First-principles data

| crystal | space group | case | theory | remark | smallest-magnitude principal value of the ¹³C hyperfine tensor [MHz] | middle principal component of the carbon-13 HFC tensor (ordered by magnitude) [MHz] | principal ¹³C hyperfine coupling constant of largest magnitude [MHz] | core-polarization contribution to the ¹³C isotropic hyperfine coupling constant [MHz] |
|---|---|---|---|---|---|---|---|---|
| C | Fd-3m | oxygen–vacancy complex (O_C–Va_C), charge +1, spin 1/2, about Cs symmetry, nucleus: C with 4 C at 1.53 to 1.55 Å, 2.42 Å from the atom with the most spin, mean of 2 alike, the higher in isotropic coupling's size of 2 such | hybrid DFT (HSE06) | may be spin-contaminated | 25.7 | 26.0 | 40.1 | -4.59 |